Simulation summary

## Fe7Pd3 (space group P3m1), on the lattice of Fe7Co3
DFT (PBEsol) results
remark: doubtful: it relaxed to a cell whose proportions differ from the given one's by over 8%
magnetic moment: 0.12 μB/atom

## CaTiN2 (space group I-42d)
DFT (LDA) results
directional harmonic mean hole mass ⟨1/m_h*⟩⁻¹: 1.010 mₑ

## Fe4Pt6CoNi (space group P4/mmm), P = 2 GPa
DFT (r2SCAN) results
mean density of states in a window of roughly ±0.4 eV centred on E_F: 0.728 states/eV per atom
spin polarisation near the Fermi level: -58.36 %
highest spin moment of any atom: 3.266 Bohr magnetons

## TiAl7 (space group Fm-3m)
SevenNet-l3i5 (machine-learned potential) results
bulk modulus: 95 GPa

## HgBe3S3Te (space group P3m1)
PET-MAD-S 1.6+D3(BJ) (machine-learned potential) results
bulk modulus: 71 GPa

## Pt6TeSe7 (space group Cm)
DFT (r2SCAN) results
computed bandgap energy: 0.00 eV

## Hf6Si2BC (space group C2/m)
TM results
mean density of states in a window of roughly ±0.2 eV centred on E_F: 0.528 states/eV per atom

## CrV2Te4 (space group C2/m)
optPBE-vdW results
remark: doubtful: it includes the strain energy of another functional's geometry
heat of formation: -0.18 eV/atom

## Ti2Pt6B (space group Fm-3m)
SevenNet-l3i5 (machine-learned potential) results
volume per atom: 15.2 Å³ per atom

## Ag2IrBr6 (space group R-3)
BEEF-vdW results
mean density of states in a window of roughly ±0.2 eV centred on E_F: 1.174 states/eV per atom

## Pt3Pd2In (space group Fddd), -3% biaxial strain in the (001) plane, other dimensions held
DFT (PBEsol) results
mean density of states in a window of roughly ±0.4 eV centred on E_F: 0.788 states/eV per atom
average in-plane stress (tensile positive): -17.55 GPa

## CsRbCd2Bi2 (space group P4mm)
DFT (PBEsol) results
computed bandgap energy: 0.00 eV

## Cr4Mg (space group I4/m)
DFT (PBEsol) results
heat of formation: 0.35 eV/atom

## Nb2WRe5 (space group Imm2)
DFT (PBEsol) results
heat of formation: 0.02 eV/atom

## PbGe3Te4 (space group R3m)
BEEF-vdW results
volume per atom: 32.9 Å³ per atom

## NbAu2 (space group P6/mmm), +3% (0001) biaxial strain, out-of-plane dimension fixed
hybrid DFT (HSE06) results
computed bandgap energy: 0.00 eV